Computed values

Q: What does r2SCAN+rVV10 give for the band of the antisymmetric deformation of CH3 bonded to N (mixed with the antisymmetric deformation of CH3 bonded to C; scissor of CH2 bonded to C and N; 4 modes per cell) at the reacting site before the step (O)2Hf(NEtMe)2* + H2O → (O)2Hf(NEtMe)(OH)* + HNEtMe (earlier: Hf(NEtMe)4 binds at O-H and loses NEtMe as HNEtMe, then the grafted group loses NEtMe as HNEtMe to another O-H) on a-SiO2 terminated by OH at an areal density of 4.1 nm⁻² (1.5 nm² cell) (remark: such values missed their lab check in r2SCAN+rVV10; one small patch, and a learned potential made the glass)?
A: The harmonic frequency ω of the band's lowest-frequency mode is 1463 cm-1, the highest harmonic normal-mode frequency within the band is 1494 cm-1, the harmonic vibrational wavenumber for light polarised along the surface normal is 1470 cm-1 and the band position (harmonic, electric vector parallel to the surface) is 1481 cm-1.